Computed values

α-cristobalite SiO₂(101) with 4.9 Q³ silanols/nm², C atom (in C6H18N3Sn; bonded to 3 H and N; one of 6 alike) of the adsorbed product of the step O-H* + Sn(NMe2)4 → O-Sn(NMe2)3* + HNMe2, adsorbate coverage of 0.61 per nm²
functional: r2SCAN ΔSCF on r2SCAN+rVV10 geometries
remark: its lab check passed, but had no case like this; the product may have lower forms
core-level C 1s binding energy (from the vacuum level of the adsorbate-free surface, calibrated to one measured line): 291.40 eV